First-principles data

Task: estimate the HSE06 result for cadmium on the sodium site (Cd(Na)) (site 1 of 2) in Na2LiIrCl6 (space group R3, #146) (1-in-8 replacement).
Answer: calculated widest gap near the Fermi level 2.002 eV, calculated gap between filled and empty levels 1.103 eV, net spin moment of the cell 1 μB and largest spin moment on one atom 0.434 μB

Q: What does PBEsol give for the (100) facet of Ru3RhAl4 (space group I4/mmm, #139) (8.4 Å thick film)?
A: The surface energy is 2.5 J/m2.

Q: What does LDA give for the (001) facet of Ca2Pd6Ga (space group C2/m, #12) (5.9 Å thick film) (remark: doubtful)?
A: The work function is 5.3 eV.

Task: estimate the r2SCAN result for ordered Cd0.25Hg0.75Se (space group I-42m, #121).
Answer: elastic constant C44 20.86 GPa, Poisson's ratio (Hill average) 0.376, longitudinal speed of sound in a polycrystal 3.078 km/s, transverse speed of sound in a polycrystal 1.374 km/s and elastic Debye temperature 149.3 K

Task: estimate the HSE12 result for the (100) facet of ordered Cd0.8Hg0.2Se0.2Te0.8 (space group Imm2, #44) (9.1 Å thick film).
Answer: ionization energy 6.0 eV

Q: What does BEEF-vdW give for the (110) facet of Ni2AuCu (space group P4mm, #99) (5.7 Å thick film)?
A: The work function is 5.2 eV.

Q: What does HSE06 give for a neutral vacant tin site (Va(Sn)) (6-fold site) in Pd2AuSn4 (space group R-3m, #166) (28-atom cell, chemical potentials of the pure elements) (remark: doubtful: it includes the strain energy of another functional's geometry)?
A: The formation energy is 1.5 eV.

Task: estimate the r2SCAN+D3(BJ) result for a sheet of LaHBr2 (space group P63/mmc) (1 layer).
Answer: cleavage energy 0.2 J/m2

Task: estimate the PBEsol result for zinc on the magnesium site (Zn(Mg)) in MgY4Ga3 (space group P4/mmm, #123) (1-in-4 replacement).
Answer: density of states within about 0.4 eV of the Fermi level 0.549 states/eV per atom

Q: What does PBEsol give for a neutral selenium-on-lead antisite (Se(Pb)) (site 4 of 4) in ordered PbS0.625Se0.375 (space group P-1, #2) (32-atom cell, chemical potentials of the pure elements)?
A: The formation energy is 2.3 eV.

Task: estimate the HSE06 result for the (100) facet of CsLiMgS2 (space group I-4m2, #119) (4.2 Å thick film).
Answer: calculated band gap 3.8 eV

Task: estimate the PET-OMAD-S+D3(BJ) (machine-learned potential) result for the (100) facet of Hg2ZnSTe2 (space group I-4m2, #119) (4.3 Å thick film).
Answer: surface energy 0.4 J/m2

Q: What does r2SCAN give for a neutral vacant scandium site (Va(Sc)) (site 1 of 4) in ordered Sc3.5Ga1.5N (space group Cmmm, #65) (24-atom cell, chemical potentials of the pure elements)?
A: The formation energy is 2.6 eV.

Task: estimate the PBEsol result for Pt4CuAgGa2 (space group Cmmm).
Answer: volume 14 Å³/atom

Q: What does HSE06 give for a neutral vacant phosphorus site (Va(P)) in ScCu4P2 (space group P4_2/mnm, #136) (28-atom supercell)?
A: The density of states within about 0.4 eV of the Fermi level is 0.233 states/eV per atom.

Task: estimate the PBEsol result for the (11-20) facet of CoPdNi3 (space group R3m, #160) (6.3 Å thick film).
Answer: density of states within about 0.2 eV of the Fermi level 1.445 states/eV per atom, spin polarisation near the Fermi level -72.66 % and largest spin moment on one atom 1.940 μB

Q: What does optB86b-vdW give for Ti2Cu3Ga (space group P2/m, #10)?
A: The density of states within about 0.4 eV of the Fermi level is 0.939 states/eV per atom, the spin polarisation near the Fermi level is 7.02 % and the largest spin moment on one atom is 0.706 μB.

Q: What does vdW-DF3-opt1 give for Cs4CuAg3O4 (space group Fmm2)?
A: The calculated band gap is 1.2 eV.

Task: estimate the r2SCAN+D3(BJ) result for a neutral vacant gallium site (Va(Ga)) (site 1 of 2) in Ga2AlN3 (space group C222_1, #20) (48-atom cell, chemical potentials of the pure elements).
Answer: formation energy 7.7 eV

Q: What does r2SCAN-L give for Ni2HfGe2 (space group P4/nmm)?
A: The density of states within about 0.2 eV of the Fermi level is 0.437 states/eV per atom.

Q: What does MACE-MPA-0 (machine-learned potential) give for Sc2NbVO8 (space group Amm2, #38)?
A: The volume is 14 Å³/atom.

Q: What does optB88-vdW give for the (11-20) facet of BaTlAs (space group P3m1, #156) (6.9 Å thick film)?
A: The calculated smallest direct gap is 0.846 eV.

Task: estimate the PBEsol result for Rb substituting for K in KBaCoH6 (space group F-43m) (1 in 8).
Answer: lattice constant a 7.752 Å, mean distance from the doped site to its 12 nearest neighbours 2.807 Å and change in volume per atom 0.685 %

Q: What does r2SCAN give for gallium on the silicon site (Ga(Si)) in Y3Co7Si2 (space group C2/m, #12) (1-in-6 replacement)?
A: The density of states within about 0.4 eV of the Fermi level is 0.717 states/eV per atom, the spin polarisation near the Fermi level is -33.48 %, the net spin moment of the cell is 20.41 μB and the largest spin moment on one atom is 1.832 μB.